Compound	Symmetry	Method	N(E) within ~0.2 eV of EF [states/eV per atom]
Zr3O	P6322	TASK	0.540